Computed values

hexagonal krypton (P63/mmc, hexagonal) by PBEsol+D3(BJ) => ΔE vs. FCC 0.01 meV/atom